Compound  Case  Method  Remark  Result
a-Ta2O5 (4.7 OH/nm²)  reaction Ru(tmm)(CO)3 → Ru(tmm)(CO)2* + CO (Ru(tmm)(CO)3 = tricarbonyl(trimethylenemethane)ruthenium) at a full inhibitor layer of (dimethylamino)trimethylsilane (bound by SiMe3(NMe2) + H* → SiC3H9* + C2H7N; 3.9 per nm²), less one molecule per cell,, 1.27 nm² surface unit cell  r2SCAN+rVV10  one patch of a glass that a learned potential made; the slab has a lower form  Bader partial charge on the reacting O atom in the transition-state structure -1.21 e; Bader partial charge on the reacting Ru atom in the transition-state structure 0.86 e; Bader partial charge on the reacting C atom in the transition-state structure 1.13 e
methylated amorphous SiO2 (a model of SiOCH), with 2.8 Si-CH3 and 1.4 OH per nm², carrying the product of O-H* + Ru(EtCp)(dmpd) → O-Ru(EtCp)* + Hdmpd  reaction Ru(EtCp)* + H2 → RuH(EtCp)* + H* (with that H on an atom that held the fragment), 1.45 nm² surface unit cell  r2SCAN+rVV10  one patch of a glass that a learned potential made; the precursor's own reaction is doubtful; the slab may have a lower form  Bader partial charge on the reacting O atom in the transition-state structure -1.46 e; Bader partial charge on the reacting Ru atom in the transition-state structure 0.69 e
unpassivated Rh(111) surface  reaction OMe* + H* → MeOH (ligand's removal by adsorbed hydrogen; following MeOH → OMe* + H*), surface cell area 0.99 nm²  r2SCAN+rVV10  r2SCAN+rVV10's magnetism here may be an artefact  q_Bader of the reacting O atom at the TS -0.98 e; q_Bader of the reacting H atom at the TS 0.15 e
a-HfO2 (6.7 OH/nm²)  reaction [C5H7O2]* + Hf(MeCp)2Me(OMe) → Me* + [C5H7O2]Hf(MeCp)2(OMe)* (Hf(MeCp)2Me(OMe) = methoxo(methyl)bis(methylcyclopentadienyl)hafnium) at a full inhibitor layer of acetylacetone (enol) (bound by Hacac + OH* → C5H7O2* + H2O; 3.3 per nm²), less one molecule per cell,, 1.19 nm² surface unit cell  r2SCAN+rVV10  one patch of a glass that a learned potential made  Bader partial charge on the reacting O atom in the transition-state structure -1.28 e; Bader partial charge on the reacting C atom in the transition-state structure -0.56 e
hydroxylated monoclinic ZrO2(-111), with 4.5 bridging OH per nm²  reaction O-H* + Mo(MeCp)(CO)2(NO) → O-Mo(CO)2(NO)* + MeCpH (Mo(MeCp)(CO)2(NO) = dicarbonyl(methylcyclopentadienyl)(nitrosyl)molybdenum), 1.33 nm² cell  r2SCAN+rVV10  -  Bader partial charge on the reacting O atom in the transition-state structure -1.22 e; Bader partial charge on the reacting H atom in the transition-state structure 0.34 e; Bader partial charge on the reacting Mo atom in the transition-state structure 1.69 e
bare TiN(100) surface  reaction C6H9* + H2O → hexyne + OH* at a full inhibitor layer of 3-hexyne (bound by hexyne → C6H9* + ½ H2; 2.8 per nm²), 1.78 nm² surface unit cell  r2SCAN+rVV10  -  Bader partial charge on the reacting O atom in the transition-state structure -1.21 e; Bader partial charge on the reacting H atom in the transition-state structure 0.52 e
a-Al2O3 (7.2 OH/nm²)  reaction O-[C4H12NSi]* + HfCl4 → O-HfCl3* + [C4H12NSi]Cl at a full inhibitor layer of bis(dimethylamino)dimethylsilane (bound by SiMe2(NMe2)2 + H* → SiC4H12N* + C2H7N; 1.8 per nm²), 1.11 nm² surface unit cell  r2SCAN+rVV10  an unconfirmed saddle; one patch of a glass that a learned potential made; the slab has a lower form  Bader partial charge on the reacting O atom in the transition-state structure -1.62 e; Bader partial charge on the reacting Si atom in the transition-state structure 2.99 e; Bader partial charge on the reacting Hf atom in the transition-state structure 2.58 e; Bader partial charge on the reacting Cl atom in the transition-state structure -0.75 e
clean (110) facet of Mo  reaction MoO2(acac)2 → MoO(acac)2* + O* (MoO2(acac)2 = bis(acetylacetonato)dioxomolybdenum) at a full inhibitor layer of acetic acid (bound by AcOH → C2H3O* + O* + ½ H2; 3.9 per nm²), 1.54 nm² surface unit cell  r2SCAN+rVV10  -  Bader partial charge on the reacting O atom in the transition-state structure -1.12 e
bare Ru(0001)  reaction Hf(NO3)4 → HfN4O12* (with its ring open) at a full inhibitor layer of bis(dimethylamino)dimethylsilane (bound by SiMe2(NMe2)2 → SiC6H17N2* + ½ H2; 1.9 per nm²), 1.57 nm² cell  r2SCAN+rVV10  the inhibitors move aside, over an unknown barrier  Bader partial charge on the reacting O atom in the transition-state structure -0.94 e; Bader partial charge on the reacting N atom in the transition-state structure 0.33 e
bixbyite Y2O3(111) ALD starting surface with 3.1 bridging hydroxyls (OH) per nm²  reaction OH* + EtSH → SEt* + H2O (surface group's replacement), surface cell area 1.94 nm²  r2SCAN+rVV10  the saddle may be that of another motion  q_Bader of the reacting O atom at the TS -1.33 e; q_Bader of the reacting S atom at the TS -0.09 e; q_Bader of the reacting H atom at the TS 0.02 e
model native oxide of Cu: Cu2O(100), bridging OH coverage 5.6 per nm²  reaction O-H* + Mo(NtBu)2(NMe2)2 → O-Mo(NtBu)2(NMe2)* + HNMe2 (Mo(NtBu)2(NMe2)2 = bis(tert-butylimido)bis(dimethylamido)molybdenum), 1.43 nm² surface unit cell  r2SCAN+rVV10  -  Bader partial charge on the reacting O atom in the transition-state structure -1.23 e; Bader partial charge on the reacting H atom in the transition-state structure 0.58 e; Bader partial charge on the reacting Mo atom in the transition-state structure 2.27 e; Bader partial charge on the reacting N atom in the transition-state structure -1.18 e
amorphous Si3N4, surface groups: 4.3 NH2/nm² + 4.3 NH/nm²  reaction [C7H5O2]* + Ru(tmm)(CO)3 → [C7H5O2]Ru(tmm)(CO)2* + CO (Ru(tmm)(CO)3 = tricarbonyl(trimethylenemethane)ruthenium) at a full inhibitor layer of benzoic acid (bound by PhCOOH + NH2* → C7H5O2* + NH3; 4.3 per nm²), less one molecule per cell,, 1.16 nm² surface unit cell  r2SCAN+rVV10  one patch of a glass that a learned potential made; the slab has a lower form  Bader partial charge on the reacting O atom in the transition-state structure -1.21 e; Bader partial charge on the reacting Ru atom in the transition-state structure 0.89 e; Bader partial charge on the reacting C atom in the transition-state structure 1.14 e